CoFrO2 (space group Cmcm) by r2SCAN+U → mean Bader charge (Fr) 0.87 e, mean Bader charge (Co) 1.39 e, mean Bader charge (O) -1.13 e